[DFT-HSE06] SrHfO3 (space group Cmcm), Mg substituting for Sr (4-fold site), 12.5% Mg: theoretical maximum bandgap in the neighbourhood of the Fermi energy = 5.731 eV, theoretical HOMO-LUMO gap = 5.731 eV; vs measured: undoped SrHfO3 (cubic perovskite, Pm-3m): band gap = 6.1 eV
[rVV10] SnPt2S2Se4 (space group C2/m), neutral antisite platinum on the selenium sublattice (next to 3 Pt), 27-atom host supercell (remark: doubtful: the average over energy may be far from the value at the Fermi level itself, and can even change the other way): average DOS within approximately ±0.4 eV of the Fermi level = 0.135 states/eV per atom
[r2SCAN+rVV10] Bi2SSe2 (space group R3m), 2D sheet, 2 layers thick (remark: doubtful): ionisation energy = 6.41 eV
[DFT-HSE06] triiron aluminide (Fe3Al) (space group P63/mmc), (10-11) slab, 9.0 Å thick film (remark: doubtful: it includes the strain energy of another functional's geometry): surface energy γ = 1.95 J m⁻²
[DFT-HSE06] Al5PAsSb3 (space group Imm2): theoretical energy gap = 1.56 eV
[DFT-HSE06] V4MoIr5 (110) (space group P4/mmm), 5.8 Å thick film: theoretical energy gap = 0.00 eV
[DFT-PBEsol] Pt3Cu4Al (space group R3m), Mn substituting for Cu (site 4 of 4), 6.25% Mn: average DOS within approximately ±0.4 eV of the Fermi level = 0.559 states/eV per atom, spin polarization near the Fermi level = 0.88 %, net spin magnetic moment per cell = 4.386 μ_B, maximum local spin moment = 3.664 μ_B
[DFT (LDA)] Ba4CaF10 (100) (space group I4/m), 9.5 Å thick film: conduction band minimum below the vacuum level = 0.48 eV